{"compound": "GaCu₄Ca", "space_group": "#65", "method": "r2SCAN meta-GGA", "avg. Bader charge (Ca) [e]": 1.39, "avg. Bader charge (Cu) [e]": -0.31, "avg. Bader charge (Ga) [e]": -0.14}
{"compound": "Mn₃CdBr₈", "space_group": "#166", "method": "r2SCAN+U+rVV10", "avg. Bader charge (Cd) [e]": 1.08, "avg. Bader charge (Mn) [e]": 1.35, "avg. Bader charge (Br) [e]": -0.64}
{"compound": "Bi₂HgK₂Rb₂", "space_group": "#166", "method": "r2SCAN+rVV10", "avg. Bader charge (Rb) [e]": 0.73, "avg. Bader charge (K) [e]": 0.74, "avg. Bader charge (Hg) [e]": -0.51, "avg. Bader charge (Bi) [e]": -1.22}
{"compound": "HfIr3Ga2", "space_group": "P4/mmm", "method": "r2SCAN meta-GGA", "avg. Bader charge (Hf) [e]": 1.74, "avg. Bader charge (Ir) [e]": -1.15, "avg. Bader charge (Ga) [e]": 0.85}
{"compound": "PdMgSc", "space_group": "#63", "method": "r2SCAN meta-GGA", "avg. Bader charge (Sc) [e]": 1.52, "avg. Bader charge (Mg) [e]": 1.37, "avg. Bader charge (Pd) [e]": -2.89}
{"compound": "Mn2Pd6Cu", "space_group": "Fmmm", "method": "r2SCAN meta-GGA", "avg. Bader charge (Mn) [e]": 0.90, "avg. Bader charge (Pd) [e]": -0.32, "avg. Bader charge (Cu) [e]": 0.14}
{"compound": "Ga₃Rh₄MgCa₂", "space_group": "#115", "method": "r2SCAN meta-GGA", "avg. Bader charge (Ca) [e]": 1.44, "avg. Bader charge (Mg) [e]": 1.50, "avg. Bader charge (Rh) [e]": -1.22, "avg. Bader charge (Ga) [e]": 0.16}
{"compound": "AgFeSb₆", "space_group": "#12", "method": "r2SCAN+rVV10", "avg. Bader charge (Fe) [e]": -0.07, "avg. Bader charge (Ag) [e]": -0.23, "avg. Bader charge (Sb) [e]": 0.05}
{"compound": "LiMo6Cl13", "space_group": "P-1", "method": "r2SCAN+U", "avg. Bader charge (Li) [e]": 0.91, "avg. Bader charge (Mo) [e]": 1.13, "avg. Bader charge (Cl) [e]": -0.59}
{"compound": "NiGeP₃", "space_group": "#9", "method": "r2SCAN meta-GGA", "avg. Bader charge (Ni) [e]": 0.08, "avg. Bader charge (Ge) [e]": 0.43, "avg. Bader charge (P) [e]": -0.17}
{"compound": "Al₄PdNi₁₅", "space_group": "#123", "method": "r2SCAN meta-GGA", "avg. Bader charge (Ni) [e]": -0.52, "avg. Bader charge (Pd) [e]": -0.37, "avg. Bader charge (Al) [e]": 2.04}
{"compound": "InCoLa", "space_group": "#12", "method": "r2SCAN meta-GGA", "avg. Bader charge (La) [e]": 1.20, "avg. Bader charge (Co) [e]": -0.70, "avg. Bader charge (In) [e]": -0.50}